Calculated properties

r2SCAN + T-matrix and Boltzmann transport predicts that the point defect Cl_O in corundum-type gallium sesquioxide (charge +1, no free-carrier scattering, averaged over directions) (remark: this method missed its lab check on dopants that give free carriers; the defect's scattering is probably a little low) has a lattice thermal conductivity at 300 K (1e17 defects/cm³) of 16.3 W/(m K), a lattice thermal conductivity at 300 K (1e18 defects/cm³) of 16.3 W/(m K), a lattice thermal conductivity at 300 K (1e19 defects/cm³) of 16.2 W/(m K), a lattice thermal conductivity at 300 K (1e20 defects/cm³) of 14.9 W/(m K) and a lattice thermal conductivity at 300 K (1e21 defects/cm³) of 9.93 W/(m K). PBEsol (partly with r2SCAN force constants) + T-matrix and Boltzmann transport gives the point defect W_C in 4H-carborundum (4H polytype, hexagonal (h) C site, charge +3, 1 unpaired electron, W relaxed off the site, like an interstitial beside a vacancy, no free-carrier scattering, averaged over directions) (remark: the same calculation in r2SCAN missed its lab check on dopants that give free carriers; the defect's scattering is probably a little low; leaves out scattering by the defect's spin or reorientation; rough, as it's largely extrapolated to long waves; from a small supercell, whose images affect the defect strongly) a lattice thermal conductivity at 300 K (1e21 defects/cm³) of 23.6 W/(m K). PBEsol (partly with r2SCAN force constants) + T-matrix and Boltzmann transport gives the point defect P_N in β-trisilicon tetranitride (6h N site, charge -2, P relaxed off the site, no free-carrier scattering, 1e20 defects/cm³) (remark: the same calculation in r2SCAN missed its lab check on dopants that give free carriers; the defect's scattering is probably a little low; this method makes the pure crystal's conductivity far too high) a lattice thermal conductivity at 300 K (perpendicular to c) of 55.4 W/(m K) and a lattice thermal conductivity at 300 K (along c) of 89.5 W/(m K). r2SCAN + T-matrix and Boltzmann transport predicts that the point defect Ni_Ga in wurtzite gallium mononitride [P6_3mc, #186] (charge -1, 2 unpaired electrons, no free-carrier scattering, 1e20 defects/cm³, averaged over directions) (remark: this method missed its lab check on dopants that give free carriers; leaves out scattering by the defect's spin or reorientation) has a lattice thermal conductivity at 300 K (with only the defect's mass change) of 228 W/(m K).